{"compound": "Y3Ag3SnS8", "space_group": "R-3m", "method": "r2SCAN", "energy separation ΔE to the next valence band [eV]": 0.16}
{"compound": "LaGaV2O8", "space_group": "P-3m1", "method": "r2SCAN", "energy separation ΔE to the next valence band [eV]": 0.25}
{"compound": "BiGaO3", "space_group": "P21/c", "method": "r2SCAN", "energy separation ΔE to the next valence band [eV]": 0.00}
{"compound": "Li6TlNbO6", "space_group": "R-3m", "method": "r2SCAN", "energy separation ΔE to the next valence band [eV]": 0.18}
{"compound": "ZrF4·3H2O", "space_group": "P2_1/c", "method": "r2SCAN+rVV10", "energy separation ΔE to the next valence band [eV]": 0.00}
{"compound": "BaCuGaF6", "space_group": "C2", "method": "r2SCAN", "energy separation ΔE to the next valence band [eV]": 0.39}
{"compound": "Mg4GeS6", "space_group": "Cc", "method": "r2SCAN", "energy separation ΔE to the next valence band [eV]": 0.00}
{"compound": "CsCaZrF7", "space_group": "Cmcm", "method": "r2SCAN", "energy separation ΔE to the next valence band [eV]": 0.00}
{"compound": "RbCl3", "space_group": "Pnma", "method": "r2SCAN+rVV10", "energy separation ΔE to the next valence band [eV]": 0.00}
{"compound": "Fr2MgF4", "space_group": "I4/mmm", "method": "r2SCAN", "energy separation ΔE to the next valence band [eV]": 0.00}
{"compound": "LiBaAgSiS4", "space_group": "I-4", "method": "r2SCAN", "energy separation ΔE to the next valence band [eV]": 0.98}
{"compound": "CaZn2(AsO4)2", "space_group": "P-1", "method": "r2SCAN", "energy separation ΔE to the next valence band [eV]": 0.01}